At the r2SCAN meta-GGA level, a Ga atom (bonded to 5 O; to 6 O without the defect; 2.25 Å from the defect) at an O vacancy holding one H (charge -1; as H on metal; the missing O was bonded to 3 Ga; nearest metals Ga at 1.8 Å, Ga at 2.0 Å, Ga at 2.3 Å, In at 2.8 Å and Ga at 2.9 Å) in amorphous In-Ga-Zn-O (In:Ga:Zn = 1:4:1) (remark: not checked against measurements; a learned potential made the glass; metals trap two of the electrons, and in HSE06 such forms are almost never as stable as charge +1; includes a lasting rearrangement of the glass; without the cell's charged background, about 0.2 eV higher per unit of positive charge; with the core hole its sign may differ) shows an initial-state contribution to the Ga 1s binding energy shift from the average over Ga atoms in the defect-free film of 0.47 eV and an initial-state ΔBE(Ga 1s) vs. the same atom without the defect of 0.43 eV.
According to r2SCAN meta-GGA, a Ga atom (bonded to 4 O; 3.59 Å from the defect) at interstitial H (charge +1; as a hydroxyl; nearest metals Zn at 2.4 Å, Zn at 2.5 Å, Zn at 2.5 Å, In at 2.7 Å and Ga at 2.9 Å) in amorphous InGaZnO₄ (a-InGaZnO₄) (remark: not checked against measurements; a learned potential made the glass; without the cell's charged background, about 0.2 eV higher per unit of positive charge; with the core hole its sign may differ) has an initial-state contribution to the Ga 1s binding energy shift from the average over Ga atoms in the defect-free film of 0.09 eV and an initial-state ΔBE(Ga 1s) vs. the same atom without the defect of 0.26 eV.
At the r2SCAN meta-GGA level, a Ga atom (bonded to 4 O; 2.90 Å from the defect) at interstitial H (charge -1; as H on metal; nearest metals In at 1.8 Å, Zn at 2.0 Å, In at 2.8 Å, Ga at 2.9 Å and Zn at 3.2 Å) in amorphous In-Ga-Zn-O (In:Ga:Zn = 1:3:2) (remark: not checked against measurements; a learned potential made the glass; usually not the lowest form at this charge; without the cell's charged background, about 0.2 eV higher per unit of positive charge; with the core hole its sign may differ) shows an initial-state contribution to the Ga 1s binding energy shift from the average over Ga atoms in the defect-free film of -0.10 eV and an initial-state ΔBE(Ga 1s) vs. the same atom without the defect of -0.01 eV.
According to r2SCAN meta-GGA, a Ga atom (bonded to 4 O and 1 H; to 5 O without the defect; 2.17 Å from the defect) at interstitial H (charge -1; as H on metal; nearest metals Ga at 1.6 Å, Ga at 2.2 Å, Ga at 2.5 Å, Ga at 2.6 Å and Ga at 3.2 Å) in amorphous Ga₂O₃ (a-Ga₂O₃) (remark: not checked against measurements; a learned potential made the glass; usually not the lowest form at this charge; includes a lasting rearrangement of the glass; without the cell's charged background, about 0.2 eV higher per unit of positive charge; with the core hole its sign may differ) has an initial-state contribution to the Ga 1s binding energy shift from the average over Ga atoms in the defect-free film of -0.29 eV and an initial-state ΔBE(Ga 1s) vs. the same atom without the defect of -0.49 eV.
According to r2SCAN meta-GGA, a Ga atom (with a share of the trapped electrons; neighbours O at 1.94, 1.95 and 2.05 Å; nearest metal Zn at 2.42 Å; 4.25 Å from the defect) at interstitial H (charge -1; as a hydroxyl; nearest metals Zn at 2.6 Å, Zn at 2.6 Å, Zn at 2.6 Å, Zn at 2.7 Å and Zn at 2.7 Å) in amorphous Ga-Zn oxide (Ga:Zn = 2:1) (remark: not checked against measurements; a learned potential made the glass; metals trap two of the electrons, and in HSE06 such forms are almost never as stable as charge +1; includes a lasting rearrangement of the glass; without the cell's charged background, about 0.2 eV higher per unit of positive charge; with the core hole its sign may differ) has an initial-state contribution to the Ga 1s binding energy shift from the average over Ga atoms in the defect-free film of -0.14 eV and an initial-state ΔBE(Ga 1s) vs. the same atom without the defect of -0.18 eV.
At the r2SCAN meta-GGA level, a Ga atom (bonded to 4 O; 3.85 Å from the defect) at an O vacancy (charge 0; the missing O was bonded to 3 In and 1 Ga; nearest metals In at 1.3 Å, Ga at 2.0 Å, In at 2.4 Å, In at 2.5 Å and Zn at 3.1 Å) in amorphous In-Ga-Zn-O (In:Ga:Zn = 1:2:1) (remark: not checked against measurements; a learned potential made the glass; with the core hole its sign may differ) shows an initial-state contribution to the Ga 1s binding energy shift from the average over Ga atoms in the defect-free film of -0.19 eV and an initial-state ΔBE(Ga 1s) vs. the same atom without the defect of -0.09 eV.
According to r2SCAN meta-GGA, a Ga atom (bonded to 4 O; 2.92 Å from the defect) at interstitial H (charge +1; as a hydroxyl; nearest metals Zn at 2.5 Å, Zn at 2.6 Å, In at 2.7 Å, In at 2.8 Å and Ga at 2.9 Å) in amorphous In-Ga-Zn-O (In:Ga:Zn = 1:1:2) (remark: not checked against measurements; a learned potential made the glass; includes a lasting rearrangement of the glass; without the cell's charged background, about 0.2 eV higher per unit of positive charge; with the core hole its sign may differ) has an initial-state contribution to the Ga 1s binding energy shift from the average over Ga atoms in the defect-free film of -0.28 eV and an initial-state ΔBE(Ga 1s) vs. the same atom without the defect of 0.08 eV.
According to r2SCAN meta-GGA, a Ga atom (bonded to 4 O; to 5 O without the defect; 3.52 Å from the defect) at an O vacancy holding one H (charge -1; as H on metal; the missing O was bonded to 2 In and 1 Ga; nearest metals Ga at 1.7 Å, In at 2.3 Å, In at 2.4 Å, Ga at 3.1 Å and In at 3.2 Å) in amorphous In-Ga-O with In:Ga = 1:1 (remark: not checked against measurements; a learned potential made the glass; metals trap two of the electrons, and in HSE06 such forms are almost never as stable as charge +1; without the cell's charged background, about 0.2 eV higher per unit of positive charge; with the core hole its sign may differ) has an initial-state contribution to the Ga 1s binding energy shift from the average over Ga atoms in the defect-free film of 0.49 eV and an initial-state ΔBE(Ga 1s) vs. the same atom without the defect of 0.04 eV.